When n-type conduction in Mo$_{2}$O$_{7}$Zn (P2$_{1}$) is calculated with r2SCAN + spin-orbit coupling, the maximum PF/τ at 300 K is 12 ×10¹⁰ W/(m K² s), the maximum PF/τ at 600 K is 13 ×10¹⁰ W/(m K² s) and the maximum PF/τ at 900 K is 12 ×10¹⁰ W/(m K² s).
When HgInAsSe (R3m) (at 300 K) is calculated with r2SCAN+rVV10, the size of cubic forces relative to harmonic forces in per cent for classical thermal motion is 22, the percent 4-phonon contribution to τ⁻¹ of heat-carrying phonons is 38 and the percentage contribution of tunneling to thermal conductivity is 4.
When n-type conduction in BaO$_{16}$Ta$_{6}$ (Amm2) is calculated with r2SCAN + spin-orbit coupling, the thermoelectric power at 900 K and a carrier density of 1e+18 cm⁻³ is -694 μV/K, the thermoelectric power at 900 K and a carrier density of 1e+19 cm⁻³ is -496 μV/K, the thermoelectric power at 900 K and a carrier density of 1e+20 cm⁻³ is -300 μV/K and the thermoelectric power at 900 K and a carrier density of 1e+21 cm⁻³ is -120 μV/K.
We ran r2SCAN + spin-orbit coupling on holes in Ga2GeO5 (Cmcm) and found that its maximum PF/τ at 300 K is 16 ×10¹⁰ W/(m K² s), its maximum PF/τ at 600 K is 37 ×10¹⁰ W/(m K² s) and its maximum PF/τ at 900 K is 47 ×10¹⁰ W/(m K² s).
When L21 Ni$_{2}$ScSn is calculated with DFT (r2SCAN), the position of the strongest Raman peak is 94 cm-1.
We ran HSE06 + spin-orbit coupling on p-type transport in Cu$_{2}$S$_{4}$TiZn (I-42m) and found that its thermoelectric power at 900 K and a carrier density of 1e+18 cm⁻³ is 799 μV/K, its thermoelectric power at 900 K and a carrier density of 1e+19 cm⁻³ is 602 μV/K, its thermoelectric power at 900 K and a carrier density of 1e+20 cm⁻³ is 404 μV/K and its thermoelectric power at 900 K and a carrier density of 1e+21 cm⁻³ is 214 μV/K.
We ran HSE06 + spin-orbit coupling on ordered Hg$_{0.25}$Cd$_{0.75}$Te (I-42m) and found that its equilibrium electron-hole pair density of the undoped crystal at 600 K is 1.9e+15 per cm³ and its equilibrium electron-hole pair density of the undoped crystal at 900 K is 6.4e+16 per cm³.
When n-type conduction in chalcopyrite copper aluminum sulfide is calculated with HSE06 + spin-orbit coupling, the peak τ-scaled power factor σS²/τ at 300 K under the constraint abs(S) ≥ 100 μV K⁻¹ is 8.3 ×10¹⁰ W/(m K² s).
When orthorhombic dicalcium silicide (at 300 kelvin) is calculated with DFT (r2SCAN), the lattice heat conductivity is 2.4 W/mK, the isotope-pure lattice thermal conductivity (LTC) is 2.5 W/mK, the lattice thermal conductivity at a grain size of 100 nm is 2.0 W/mK, the lattice contribution to the thermal diffusivity is 1.7 mm²/s, the heat capacity at constant volume (C$_{v}$) is 1.41 MJ/(m³ K) and the heat-capacity-weighted anharmonic linewidth-to-frequency ratio in percent is 2.2.
When lithium hexafluoroaurate (R-3) is calculated with DFT (r2SCAN), the minimum gold–fluorine bond distance d$_{min}$ is 1.91 Å and the minimum lithium–fluorine bond distance d$_{min}$ is 2.02 Å.
When La$_{3}$MoN$_{5}$ (I4/mcm) is calculated with HSE06 + spin-orbit coupling, the undoped thermopower at 900 K with ∇T along a is 228 μV/K and the thermoelectric power of the undoped crystal parallel to the c axis at 900 K is -90 μV/K.
When Al$_{2}$FeSSe$_{3}$ (P1) is calculated with DFT (r2SCAN) (remark: without LO-TO splitting), the highest-frequency Γ mode without LO–TO splitting is 413 cm-1.
When PS$_{2}$Se$_{2}$Y (P-1) is calculated with r2SCAN+rVV10 and r2SCAN, the Fröhlich α (electrons) is 1.31, the electron polaron binding energy is 38 meV, the electron polaron effective mass is 1.1 m₀ and the effective LO phonon energy ħω_LO is 28 meV.
We ran r2SCAN+rVV10 on Ag2HgSnTe2S2 (C2) and found that its minimum tin–sulfur bond distance d$_{min}$ is 2.43 Å, its minimum silver–sulfur bond distance d$_{min}$ is 2.50 Å, its minimum mercury–sulfur bond distance d$_{min}$ is 2.65 Å and its minimum tin–tellurium bond distance d$_{min}$ is 2.77 Å.
When beryllium sulphate (I-4) (at 300 kelvin) is calculated with DFT (r2SCAN), the size of cubic forces relative to harmonic forces in per cent for classical thermal motion is 12, the percent 4-phonon contribution to τ⁻¹ of heat-carrying phonons is 25 and the percentage contribution of tunneling to thermal conductivity is 1.
We ran r2SCAN+rVV10 on C$_{8}$H$_{10}$O$_{8}$P$_{2}$U (P2$_{1}$/c) and found that its √⟨u_a²⟩ of U at 298 K is 0.098 Å, its rms displacement u$_{rms}$ of U along [010] at T = 298 K is 0.103 Å, its 298 K rms displacement ⟨u_c²⟩^(1/2) of uranium atoms is 0.117 Å, its √⟨u_a²⟩ of H at 298 K is 0.187 Å, its rms displacement u$_{rms}$ of H along [010] at T = 298 K is 0.200 Å and its 298 K rms displacement ⟨u_c²⟩^(1/2) of hydrogen atoms is 0.213 Å.